formula	case	method	remark	result
a free-standing (-101) film of 8 cation layers cut from monoclinic (P21/c) ZrO2	1×2 cell, bare	r²SCAN+rVV10	not checked against measurements	effective coordination number (ECoN) of cation layer 1, counted from the surface (average of the two surfaces) 4.8; effective coordination number (ECoN) of cation layer 2, counted from the surface (average of the two surfaces) 6.8; effective coordination number (ECoN) of cation layer 3, counted from the surface (average of the two surfaces) 6.9; effective coordination number (ECoN) of cation layer 4, counted from the surface (average of the two surfaces) 6.8
a free-standing (-111) film of 5 cation layers cut from monoclinic (P21/c) HfO2	with 6 H2O taken up on each face per 44 Å² cell	r²SCAN+rVV10	not checked against measurements	effective coordination number (ECoN) of cation layer 1, counted from the surface (average of the two surfaces) 6.7; effective coordination number (ECoN) of cation layer 2, counted from the surface (average of the two surfaces) 6.8; effective coordination number (ECoN) of cation layer 3, counted from the surface (average of the two surfaces) 6.8
a free-standing (111) film of 2 cation layers cut from non-polar orthorhombic (Pbcn) Hf0.5Zr0.5O2	indexed on a 4.9 × 5.7 × 5.2 Å cell, Hf and Zr in alternate planes, bare	r²SCAN+rVV10	not checked against measurements; the film left that phase as it relaxed, and what it became depends on the search	effective coordination number (ECoN) of cation layer 1, counted from the surface (average of the two surfaces) 5.4